At the ωB97M-V//ωB97X-D3(BJ) level, the gas-phase ion-pair formation e⁻ + Pd(allyl)(NH2) → Pd(NH2)⁻ + allyl⁺ + e⁻ (remark: not checked against measurements) shows a reaction threshold energy from thermochemistry at 0 K of 9.50 eV.
At the RPBE level, an isolated Ru adatom on Cu(111) with 25% Pb in the top layer (remark: not checked against measurements; the adatom is metastable, as it's lower once it enters or rearranges the surface; functionals disagree on its spin; the added element's arrangement is assumed) shows an adatom migration barrier for hopping in the most favorable direction of 0.781 eV and an E_a for exchange with a surface atom of 1.002 eV.
According to transition-state theory on r2SCAN+rVV10 (no better than guessing on published processes), the initial uptake of (1-ethyl-1,4-cyclohexadiene)(ethylbenzene)ruthenium after the inhibitor butanethiol (100 Pa; a layer with a one-molecule gap in each cell wherever it stays) on clean TiN(100) versus amorphous SiO2 with a surface OH density of 4.1 per nm² (precursor partial pressure 10 Pa) (remark: this method missed its lab check on sticking probabilities; first steps on ideal surfaces, not a film's selectivity; one patch of a glass that a learned potential made; the limits are for a further step that takes 1 s or no time; the reference surface relaxed to a lower form; the slab has a lower form; this approach missed its lab check on selectivity; uptake on SiO2 is rough; uptake on TiN(100) may be too low) has a lower bound on log₁₀(r_TiN(100)/r_SiO2) at 150 °C of -48.9, a lower bound on log₁₀(r_TiN(100)/r_SiO2) at 250 °C of -40.3, a lower bound on log₁₀(r_TiN(100)/r_SiO2) at 350 °C of -33.9, an upper end of the estimated range of log10 of the TiN(100)-to-SiO2 uptake rate ratio at 150 °C of -44.5, an upper end of the estimated range of log10 of the TiN(100)-to-SiO2 uptake rate ratio at 250 °C of -33.1 and an upper end of the estimated range of log10 of the TiN(100)-to-SiO2 uptake rate ratio at 350 °C of -26.4.
According to DFT (PBEsol), the band of the rock of CH3 bonded to C (2 modes per cell) at the reacting site after the step O-H* + Ru(EtCp)(dmpd) → O-Ru(EtCp)* + Hdmpd (dmpd = 2,4-dimethylpentadienyl) on α-cristobalite SiO2(101) with 4.9 single silanols per nm² (1.6 nm² cell) (remark: not checked against measurements; the product may have lower forms) has an out-of-plane IR intensity per cell of 4.4 km/mol.
According to CCSD(T)//ωB97X-D3(BJ), the homogeneous gas reaction in which SiH2I2 and Al(CH3)3 swap ligands to yield SiHI2CH3 and AlH(CH3)2 (remark: not checked against measurements; its basis overbinds saddles with such heavy atoms, so the barrier is probably too low) has an enthalpic barrier at 298 K from infinitely separated reactants along the singlet reaction path of 63.0 kJ/mol.
According to rev-vdW-DF2, adsorbed N(CH3)2 on the (111) surface of molybdenum (supercell area of 1.2 nm²) has an eΦ at an adsorbate coverage of 0.8 per nm² of 3.86 eV, an average Bader charge per adsorbate at a coverage of 0.8 nm⁻² of -0.59 e, an eΦ at an adsorbate coverage of 1.7 per nm² of 3.54 eV, an average Bader charge per adsorbate at a coverage of 1.7 nm⁻² of -0.60 e, an eΦ at an adsorbate coverage of 2.5 per nm² of 3.26 eV and an average Bader charge per adsorbate at a coverage of 2.5 nm⁻² of -0.61 e.
At the r2SCAN on PBEsol geometries level, randomly placed Al atoms on Rh sites in rhodium aluminide (space group Pm-3m, cubic) (6% of Rh sites, equivalent to 2.8 per 100 total lattice sites) shows an electronic density of states at the Fermi energy, N(E_F) of 0.31 states/(eV atom).
At the optB88-vdW on rev-vdW-DF2 geometries level, an ordered monolayer of the phosphonic acid C12H27O3P (R-PO(OH)2 → RPO3H* + ½ H2, R = dodecyl) on unmodified iridium (111) (remark: not checked against measurements; a thicker slab probably binds a little more strongly; a small difference, which magnifies errors) shows a ΔE_rxn per additional molecule for a coverage change from 3.93 to 4.49 nm⁻² (exothermic if negative) of -2.0 eV and a ΔE_rxn per additional molecule for a coverage change from 4.49 to 5.24 nm⁻² (exothermic if negative) of -2.2 eV.
According to B2GP-PLYP-D3(BJ)//ωB97X-D3(BJ), the electron-induced heterolytic cleavage BHI2 → BI2⁺ + H⁻ in the gas phase (remark: not checked against measurements) has a reaction threshold energy from thermochemistry at 0 K of 10.43 eV.
At the DD-RSH-CAM level, N on the O site in rutile tin(IV) oxide (remark: this method missed its lab check on levels) shows a ZPL position for hole capture by a center of charge -1 of 3.68 eV, a Franck–Condon relaxation energy on hole trapping by the -1 charge state of 1.05 eV, an average phonon energy ⟨ħω⟩ for hole trapping at a defect of charge -1 of 59 meV, a Huang–Rhys factor (lower bound) for hole capture in the -1 charge state of 17.9, a crossing-point barrier for nonradiative multiphonon hole capture by the center in charge state -1 of 1.64 eV and a vertical emission energy for radiative hole capture by the -1 state of 2.63 eV.
According to r2SCAN+rVV10, a C atom (in CH3S; bonded to 3 H and S) of reacted MeSH (split into CH3S (on Zr) and H (on O)) on OH-terminated m-ZrO2(-111) (4.5 bridging OH nm⁻²) (at a coverage of 0.75/nm²) (remark: other products may be lower) has a length of the C–H bond of 1.09 Å, a length of the C–S bond of 1.82 Å and a height above the topmost non-hydrogen atom of the adsorbate-free surface of 2.1 Å.
At the r2SCAN ΔSCF level, a Zn atom (neighbours O at 1.96, 2.00 and 2.06 Å; H at 1.59 Å; nearest metal In at 3.05 Å; 1.59 Å from the defect) at an O vacancy holding two H (charge 0; as two H on metals; the missing O was bonded to 2 In and 2 Zn; nearest metals Zn at 1.8 Å, Zn at 2.0 Å, In at 2.2 Å, Ga at 3.4 Å and Ga at 3.5 Å) in amorphous InGaZnO4 (cooled at 270 K/ps) (remark: not checked against measurements; a learned potential made the glass; includes a lasting rearrangement of the glass) shows a Zn 2p core-level binding energy shift relative to the Zn average in the defect-free film of 0.09 eV.
According to ωB97M-V//ωB97X-D3(BJ), gaseous Nb(NtBu)Cl2 (name: (tert-butylimido)dichloroniobium) has an energy change of the cation on relaxation from the neutral geometry of -0.41 eV.
At the r2SCAN+rVV10 level, the reaction Si-O + H2O → Si-OH + H-O of one molecule with one Si-O bond in amorphous La2Si2O7 (at one 1.64 Å bond picked as typical, with the attacked Si bonded to 4 O, and the leaving O to 1 Si and 2 La at angles of 95° and 118° to the bond, at the transition state) (remark: a learned potential made the glass; other bonds change too; the highest of 3 saddles; a higher saddle may lie on the way) shows an atoms-in-molecules (AIM) charge on the Si undergoing attack of 3.19 e, a leaving O Bader charge of -1.36 e, a QTAIM charge of the molecule's O atom of -1.41 e and a net Bader charge on the transferring H of 0.63 e.
According to r2SCAN+rVV10, the etch step (*Si)SiF3 + HF(g) + H2O(g) → *SiH + H2O(g) + SiF4(g) (HF breaking the last Si-Si back bond, with H2O as the proton's relay; once the site has reacted with 2 HF) on Si(111) with one H on each top Si atom (1.15 nm² supercell) (remark: not checked against measurements) has a co-adsorption energy of both molecules before reaction (negative if bound) of -0.81 eV, an energy of the separated products relative to the separated reactants, at the most favourable site found of -1.73 eV and a reaction energy before product desorption, relative to the separated reactants of -1.53 eV.
According to DFT-LDA, layered hexagonal (held flat) AlN with Sc on 33.3% of the cation sites, with the dopants filling adjacent basal planes in turn (stress-free, Al32Sc16N48 cell) has an a-axis lattice constant of 3.441 Å and a c-axis lattice parameter of 4.170 Å.
According to r2SCAN ΔSCF on r2SCAN+rVV10 geometries, an F atom (bonded to S; one of 5 alike) of intact adsorbed SF6 on hydroxylated m-HfO2(-111) with terminal and bridging OH coverages of 2.3 and 2.3 nm⁻² (at a coverage of 0.76/nm²) (remark: not checked against measurements) has an initial-state contribution to the F 1s core-level shift relative to F bonded to S in gas-phase SF6 of 0.38 eV.
At the r2SCAN+rVV10//rev-vdW-DF2 level, the reaction Ru(C6H6)(chd)(g) + 12 O2(g) → Ru(s) + 12 CO2(g) + 7 H2(g) (chd: 1,3-cyclohexadiene) (remark: this method missed its lab check, putting depositions too far uphill) shows an E_elec(products) − E_elec(reactants) of -47.15 eV, a ΔG_rxn (200 °C, each gas at 1 bar) of -51.28 eV, a ΔG_rxn (300 °C, each gas at 1 bar) of -51.95 eV and a ΔG_rxn (400 °C, each gas at 1 bar) of -52.65 eV.
At the a collision-limit estimate on CCSD(T)//PBE0-D3(BJ) level, the gas-phase reaction AsBr → As + Br (remark: not checked against measurements) shows an upper-bound log10 k(p→∞) at 200 °C, with k in s⁻¹ of -12.0, an upper-bound log10 k(p→∞) at 300 °C, with k in s⁻¹ of -7.4 and an upper-bound log10 k(p→∞) at 400 °C, with k in s⁻¹ of -4.2.
At the hybrid DFT (HSE06) level, La on the Ga site in zincblende gallium(III) antimonide (remark: an unsure finite-size correction; not converged with the cell's size; spin-orbit coupling matters here, and is left out; less sure for a partly filled d or f shell; a charge may not be stable) shows a (0/2+) transition level above the valence band of 0.11 eV and a (0/2+) transition level below the conduction band of 0.77 eV.
According to TASK on r2SCAN geometries, 3C-SiC (F-43m) with Al on 3.7% of the Si sites (1.8×10²¹ cm⁻³) (periodic array of neutral dopants, at the undoped r2SCAN lattice, no spin-orbit coupling) (remark: not checked against measurements) has a Fermi energy measured down from the top of the valence band in the dopant-free host with as many holes and a uniform neutralizing background of 0.187 eV.
At the r2SCAN+rVV10 on rescaled r2SCAN geometries level, a neutral Ti-site vacancy in titanium disilicide (space group Cmcm, orthorhombic) (Ti chemical potential set to that of the pure element) (remark: not checked against measurements) shows a formation energy E_f of 2.99 eV.
At the transition-state theory on PBE0-D3(BJ) level, the gas-phase reaction SnH3(nPr) → SnH2 + C3H8 (remark: not checked against measurements) shows a log10(k∞/s⁻¹) at 200 °C of -10.4, a log10(k∞/s⁻¹) at 300 °C of -6.2 and a log10(k∞/s⁻¹) at 400 °C of -3.2.
At the DFT (r2SCAN) level, an In atom (bonded to 6 O; 3.95 Å from the defect) at an O vacancy holding two H (charge +2; as one H on metal and a hydroxyl; the missing O was bonded to 1 In and 3 Zn; nearest metals Zn at 2.0 Å, Zn at 2.3 Å, Zn at 2.4 Å, In at 2.4 Å and Zn at 3.2 Å) in amorphous InZnO_x (In/Zn = 1/3) (remark: such values missed their lab check, which had only other elements; a learned potential made the glass) shows a ¹¹⁵In C_Q of -127 MHz and a quadrupolar asymmetry parameter η_Q of 0.25.